DFT results

PBEsol on HSE06 geometries gives Ti_{i} in 4H-silicon carbide (4H polytype, charge +2, spin 1, about C3v symmetry, nucleus: C with 4 Si at 1.87 to 2.05 Å and 1 Ti at 2.09 Å, 2.09 Å from the atom with the most spin, mean of 3 alike) an isotropic ¹³C hyperfine coupling a of -2.47 MHz, an axial ¹³C hyperfine coupling b (A∥ = a + 2b) of -1.48 MHz and a net spin on the atom (in its Voronoi cell) of 0.099 electrons. hybrid DFT (HSE06) gives F_{C} in cubic diamond (carbon) (charge +2, spin 1/2, about C3v symmetry, nucleus: C with 3 C at 1.47 to 1.48 Å, with the most spin, mean of 3 alike) an isotropic ¹³C hyperfine coupling a of 45.7 MHz, an axial ¹³C hyperfine coupling b (A∥ = a + 2b) of 29.1 MHz, a net spin on the atom (in its Voronoi cell) of 0.245 electrons, a net s spin on the atom (in its PAW sphere) of 0.012 electrons and a net p spin on the atom (in its PAW sphere) of 0.158 electrons.